Stillinger-Weber (force field) run on wurtzite CdTe, -0.8% (0001) biaxial strain finished: energy relative to the unstrained cell = 0.763 meV/atom, mean in-plane stress, positive in tension = -0.459 GPa